crystal, case, method, remark, onset of the O K-edge absorption (where the cross-section reaches 0.25 Mb) [eV], centroid of the O K-edge absorption (over 528 to 548 eV) [eV], peak energy of the O K-edge absorption (1st of 3 peaks) [eV], peak energy of the O K-edge absorption (2nd of 3 peaks) [eV], peak energy of the O K-edge absorption (3rd of 3 peaks) [eV]
low-density a-InGaZnO4 model with ρ = 4.75 g·cm⁻³, "O atom (neighbours Ga at 1.84 Å (which has 4 O), Ga at 1.90 Å (4 O), In at 2.11 Å (4 O); 2.3 Å from the defect) at an O vacancy (charge +2; the missing O was bonded to 1 In and 2 Ga; nearest metals In at 2.5 Å, Ga at 2.6 Å, Ga at 2.8 Å, Zn at 3.3 Å and Zn at 3.3 Å), 1 eV broadening, energies calibrated against the measured ZnO peak", LAK with a full core hole on r²SCAN geometries, such values missed their lab check; a learned potential made the glass, 531.87, 538.59, 533.8, 535.4, 538.6